Simulation summary

Task: estimate the DFT-r2SCAN result for YIrB (P-6m2).
Answer: C11 239 GPa, C12 175 GPa, C13 111 GPa, C33 173 GPa and C44 36.2 GPa

Q: What does r²SCAN+rVV10 give for Cl4GaK (Pnna)?
A: The C44 is 3.1 GPa, the C55 is 5.6 GPa and the C66 is 11.9 GPa.

Task: estimate the DFT-r2SCAN result for BaBiLaO6Sr (Pc).
Answer: C46 6.6 GPa

Task: estimate the r²SCAN+rVV10 result for LaScTe3 (Pnma).
Answer: C11 104 GPa, C12 36.0 GPa, C13 39.2 GPa, C22 85.8 GPa, C23 30.5 GPa and C33 64.9 GPa

Q: What does DFT-r2SCAN give for 4H-Cu?
A: The C11 is 246 GPa, the C12 is 143 GPa, the C13 is 101 GPa, the C33 is 286 GPa and the C44 is 46.1 GPa.

Task: estimate the DFT-r2SCAN result for O6OsPbTl2 (R-3) (remark: elastically unstable).
Answer: C15 15.7 GPa

Q: What does r²SCAN+U+rVV10 give for CrI3Rb (C2/c)?
A: The C44 is 0.5 GPa, the C55 is 7.0 GPa, the C66 is 8.1 GPa, the C15 is -3.3 GPa, the C25 is 0.4 GPa and the C35 is 3.6 GPa.

Q: What does DFT-r2SCAN give for CaSc2Zn9 (R-3m)?
A: The C11 is 147 GPa, the C12 is 47.5 GPa, the C13 is 46.1 GPa, the C33 is 171 GPa, the C44 is 50.8 GPa and the C14 is -0.9 GPa.

Task: estimate the DFT-r2SCAN result for Ga2SnSr8 (C2/m).
Answer: C44 18.2 GPa, C55 5.5 GPa, C66 18.3 GPa, C15 -4.9 GPa, C25 -0.4 GPa and C35 -2.3 GPa

Q: What does DFT-r2SCAN give for Mg3Al2 (P4132)?
A: The C11 is 84.9 GPa, the C12 is 41.2 GPa and the C44 is 30.7 GPa.

Task: estimate the DFT-r2SCAN result for MgO4Sc2 (Fd-3m).
Answer: C11 236 GPa, C12 116 GPa and C44 98.5 GPa

Q: What does DFT-r2SCAN give for Ca4Ir2Mg3 (C2/m)?
A: The C44 is 26.5 GPa, the C55 is 10.5 GPa, the C66 is 33.2 GPa, the C15 is -3.4 GPa, the C25 is -5.9 GPa and the C35 is 3.1 GPa.

Task: estimate the r²SCAN+rVV10 result for LiRbTe3Th (Cmcm).
Answer: C44 6.6 GPa, C55 19.1 GPa and C66 16.2 GPa

Q: What does r²SCAN+U give for VSb(PO4)2 (P21/m)?
A: The C44 is 48.8 GPa, the C55 is 26.0 GPa, the C66 is 25.2 GPa, the C15 is -17.9 GPa, the C25 is 22.4 GPa and the C35 is -22.8 GPa.

Task: estimate the r²SCAN+rVV10 result for DyS2Tl (R-3m).
Answer: C11 98.4 GPa, C12 27.5 GPa, C13 34.2 GPa, C33 92.9 GPa, C44 31.1 GPa and C14 12.1 GPa

Task: estimate the DFT-r2SCAN result for AgPt2W (P4/mmm).
Answer: C11 398 GPa, C12 105 GPa, C13 154 GPa, C33 286 GPa, C44 86.8 GPa and C66 68.9 GPa

Task: estimate the r²SCAN+rVV10 result for C13H14N2O3S (P-1).
Answer: C45 -0.4 GPa, C46 0.7 GPa and C56 3.4 GPa

Q: What does r²SCAN+U give for CsO6U2 (Imma)?
A: The C11 is 134 GPa, the C12 is 37.6 GPa, the C13 is 45.9 GPa, the C22 is 145 GPa, the C23 is 56.6 GPa and the C33 is 122 GPa.

Q: What does r²SCAN+rVV10 give for STe3Y4 (R-3m)?
A: The C11 is 116 GPa, the C12 is 43.7 GPa, the C13 is 59.1 GPa, the C33 is 102 GPa, the C44 is 58.7 GPa and the C14 is -27.8 GPa.

Task: estimate the r²SCAN+rVV10 result for AgBi (P2_1/m).
Answer: C11 83.7 GPa, C12 66.8 GPa, C13 62.3 GPa, C22 90.2 GPa, C23 66.0 GPa and C33 114 GPa

Q: What does r²SCAN+rVV10 give for Ba3S7Sb2 (C2/c)?
A: The C11 is 55.0 GPa, the C12 is 14.5 GPa, the C13 is 12.5 GPa, the C22 is 64.6 GPa, the C23 is 14.9 GPa and the C33 is 59.2 GPa.

Q: What does DFT-r2SCAN give for RhRu4Ti5 (P4/mmm)?
A: The C11 is 405 GPa, the C12 is 139 GPa, the C13 is 132 GPa, the C33 is 417 GPa, the C44 is 88.2 GPa and the C66 is 88.9 GPa.

Task: estimate the DFT-r2SCAN result for WPd2Cu (P4/mmm).
Answer: C11 389 GPa, C12 98.8 GPa, C13 175 GPa, C33 264 GPa, C44 121 GPa and C66 58.1 GPa

Q: What does DFT-r2SCAN give for BaO6Se2Sr (R-3)?
A: The C11 is 97.8 GPa, the C12 is 46.3 GPa, the C13 is 39.8 GPa, the C33 is 43.6 GPa, the C44 is 21.2 GPa and the C14 is 4.7 GPa.

Q: What does r²SCAN+rVV10 give for Ba3Bi4Pt2 (C2/m)?
A: The C46 is 2.9 GPa.

Task: estimate the r²SCAN+U result for monoclinic double perovskite Lu2MnNiO6.
Answer: C11 312 GPa, C12 155 GPa, C13 125 GPa, C22 351 GPa, C23 150 GPa and C33 301 GPa

Task: estimate the DFT-r2SCAN result for Ta2Nb3C4 (C2/m).
Answer: C46 -18.2 GPa

Q: What does DFT-r2SCAN give for AlMo2Ti (F-43m)?
A: The C11 is 211 GPa, the C12 is 184 GPa and the C44 is 97.3 GPa.

Q: What does DFT-r2SCAN give for Y2AuS (Cmcm)?
A: The C11 is 134 GPa, the C12 is 43.8 GPa, the C13 is 86.5 GPa, the C22 is 182 GPa, the C23 is 66.0 GPa and the C33 is 130 GPa.

Task: estimate the r²SCAN+rVV10 result for Cl6In2KSc (R-3).
Answer: C15 0.7 GPa

Q: What does r²SCAN+rVV10 give for La2NiP (Cmcm)?
A: The C44 is 23.2 GPa, the C55 is 53.8 GPa and the C66 is 15.1 GPa.

Q: What does r²SCAN+rVV10 give for Au2SnTe3 (Imm2)?
A: The C11 is 82.8 GPa, the C12 is 39.4 GPa, the C13 is 53.3 GPa, the C22 is 74.5 GPa, the C23 is 45.0 GPa and the C33 is 61.7 GPa.